At the r²SCAN level, the (112) surface of BaPd2Al2 [P4/nmm, #129] shows a work function φ of 3.0 eV.

According to r²SCAN, Ca4Tm9O8H4F15 [P63mc, #186] has a B_0 of 126 GPa.

At the r²SCAN level, SmPd5Cu4 [Cmmm] shows a phonon-limited resistivity at 300 K along the most conductive direction (r2SCAN) of 9.97 uOhm cm, a resistivity anisotropy ρ_max/ρ_min (r2SCAN) of 1.19, a phonon-limited resistivity at 77 K from the Ziman formula (r2SCAN) of 2.02 uOhm cm, a r2SCAN phonon-limited TCR at 300 K of 0.353 % per K, an electron transport lifetime τ_tr at 300 K (Drude model, r2SCAN) of 32.0 fs and an intraband plasma energy at the r2SCAN level of 3.71 eV.

At the r2SCAN with the gap of HSE06, with independent particles level, NaPb2LaSnSe5 [Cm] (gap: HSE06, wavelength: 365, period: 100, width: 30, height: 150) shows a film refractive index at 365 nm of 3.83 and a k_film(365 nm) of 2.27.

According to r2SCAN with the coupling to phonons, Ti3Nb2C3N2 [P63mc, #186] has a Sommerfeld coefficient γ (r2SCAN, SOC-corrected where applicable) of 11.22 mJ/(mol K²).

At the r2SCANh level, La2Ti3O9 [P21/m, #11] shows a calculated band gap of 3.5 eV.

At the r2SCAN+rVV10 level, the (102) surface of ThSnN [P4/nmm, #129] shows a surface energy γ of 1.1 J/m2.

At the r2SCAN+U level, NaCu2VO4 [Pmn21, #31] shows a magnetization M of 0.0 μ_B/atom.

At the r2SCAN+rVV10 level, the (10-13) surface of Mg2ScS3 [P-3m1, #164] shows a surface energy γ of 0.8 J/m2.

At the r²SCAN level, Nb2ON2F [I4/mmm] shows a shear modulus of elasticity of 133 GPa and a Young's modulus E of 339 GPa.

According to r2SCAN+U+rVV10, TiCl2 [Cmcm, #63] has a volume of 22 Å^3/atom.

According to r2SCAN+rVV10, Th3O4S [R-3m] has a shear modulus of elasticity of 84 GPa and a Young's modulus E of 214 GPa.